Computed values

At the r²SCAN+U level, BaCo<sub>2</sub>(AsO<sub>4</sub>)<sub>2</sub> [R-3, No. 148] shows a shear modulus of 41 GPa and a Young's modulus of 102 GPa.